First-principles data

According to DFT (PBE), a freestanding sheet of lead sulfide has an ionization energy of 4.2 eV.

According to r²SCAN+D3(BJ), Hf4N3 in #139 has a ΔEf of -1.7 eV/atom.

At the PET-OMAD-S (machine-learned potential) level, Nb4CN4 in I4/m shows a ΔEf of -1.0 eV/atom.

At the DFT (r2SCAN) level, the (100) B27 titanium monosilicide surface (9.8 Å thick film) (remark: doubtful: it includes the strain energy of another functional's geometry) shows a specific surface energy of 2.4 J m⁻².

At the DFT (PBE) level, NiPtSi2 in #31 shows an average volume per atom of 14 Å^3/atom.

At the r²SCAN+D3(BJ)-ATM+SOC level, AuCuSn2 in #149 shows an average DOS within approximately ±0.4 eV of the Fermi level of 0.336 states/eV per atom.

According to DFT (PBE), a freestanding sheet of indium antimonide in #129 (3L) (remark: doubtful: the k-mesh, or the interpolation on it, may be too coarse) has an average DOS within approximately ±0.2 eV of the Fermi level of 0.267 states/eV per atom.

At the DFT (PBEsol) level, the (100) O4TiV surface in #113 (6.8 Å thick film) shows a specific surface energy of 0.8 J m⁻².

At the DFT (PBEsol) level, CN2Ti2Zr in #139 shows an elastic constant C33 of 628.0 GPa, an elastic constant C44 of 170.3 GPa, an isotropic Poisson ratio (VRH) of 0.215, a longitudinal wave velocity of the polycrystalline aggregate of 9.294 km s⁻¹, a transverse wave speed cT in a polycrystalline solid of 5.601 km s⁻¹ and a Debye temperature from elastic constants of 841.1 K.

According to hybrid DFT (HSE06), a sheet of PtS2 has an EA of 4.4 eV.

At the r²SCAN+D3(BJ) level, Se6Sn2Ti in #164 shows an a of 3.743 angstrom and a lattice constant c of 18.48 angstrom.

According to r²SCAN+rVV10, a neutral Sn-on-Ti antisite (Sn_Ti) in Heusler Co2SnTi (32-atom supercell) (remark: doubtful) has an average DOS within approximately ±0.4 eV of the Fermi level of 0.209 states/eV per atom and a spin polarization ratio near the Fermi energy of 91.39 %.

According to TPSS, Sn3Si5GeC9 in P31m has a conduction-band effective mass of 0.30 m_0.

According to r²SCAN+D3(BJ), the (10-10) Mg2S3Sn surface in #164 (9.8 Å thick film) has a specific surface energy of 0.9 J m⁻².

At the DFT (PBEsol) level, Li4CaMgSi2 in R3m shows an average DOS within approximately ±0.4 eV of the Fermi level of 0.188 states/eV per atom.

According to MACE-MPA-0 (machine-learned potential), a neutral N monovacancy (V_N) in N2SnTi4Zn in #187 (32-atom supercell, elemental reference states) has a ΔEf of 4.2 eV.

At the DFT (PBEsol) level, the (11-20) strontium subnitride surface in #166 (5.7 Å thick film) shows an average distance from each atom to its closest neighbor of 2.375 angstrom, a height difference between the highest and lowest nuclei in the film of 3.801 angstrom and a smallest interatomic separation of 2.318 angstrom.

At the RPBE level, a neutral Zn monovacancy (V_Zn) in Mg2O3Zn in #71 (biaxially strained by +1.5% in the (001) plane ({110} in cubic notation), cell of 30 atoms, elemental reference states) (remark: doubtful: it includes the strain energy of another functional's geometry) shows a ΔEf of 4.3 eV.

According to rev-vdW-DF2, a (311)-oriented slab of gold (thickness ≈ 9 Å, Al substituted for the outermost Au) has a calculated VBM–CBM gap of 0.0 eV.

At the MACE-MPA-0 (machine-learned potential) level, BiSb3Y4 in #221 shows an isotropic shear modulus μ (Hill approximation) of 34.14 GPa, a modulus of elasticity (Hill average) of 85.27 GPa, a Γ-point frequency of the computational cell's topmost phonon branch of 161.5 1/cm, a mixing energy relative to YBi and YSb in the Fm-3m structure of 4.479 meV per atom, an isotropic Poisson ratio (VRH) of 0.249 and a longitudinal wave velocity of the polycrystalline aggregate of 4.020 km s⁻¹.

According to HSE06@PBE, HfZrO4 in Pmmn has a calculated smallest valence-to-conduction band gap at the same k-point of 6.279 eV.

According to DFT (PBE), a neutral Si vacancy (site 1 of 4) in SnGeSi4N8 in Pm (28-atom cell) has a calculated largest gap near EF of 1.258 eV and a calculated ε(lowest unoccupied) − ε(highest occupied) of 0.000 eV.

At the DFT-LDA level, the (100) surface of InAl2SbAs2 in Imm2 (10.5 Å film) shows an EA of 4.5 eV.

According to PET-OMat-S (machine-learned potential), the (11-20) CuP3Si2 surface in #156 (7.5 Å thick film) has a specific surface energy of 0.5 J m⁻².